First-principles data

crystal & method & Cr-O distance (new bond in the first product) [Å] & Cr-O Mayer bond order (new bond in the first product) & Hirshfeld charge on the Cr in the first product [e] & H-Cl distance (new bond in the second product) [Å] & H-Cl Mayer bond order (new bond in the second product) \\
\hline
protolysis CrO₂Cl₂ + CH₃CH(CH₃)OH → CrO₂(CH₃CH(CH₃)O)Cl + HCl (gas phase) & ωB97X-D3(BJ) & 1.71 & 1.05 & 0.73 & 1.28 & 0.99 \\